Crystal, Symmetry, Case, Method, Result
LaCuO3, Pm-3m, -, HSE12s, DOS within ~0.2 eV of EF 0.173 states/eV per atom
CrPt7, I4/mmm, [001] axis strained uniaxially by +3%, DFT-r2SCAN, DOS within ~0.2 eV of EF 1.342 states/eV per atom; spin polarisation in the vicinity of the Fermi level 33.96 %; largest local spin magnetic moment μ_spin 3.163 μB; uniaxial stress σ (positive in tension) 5.389 GPa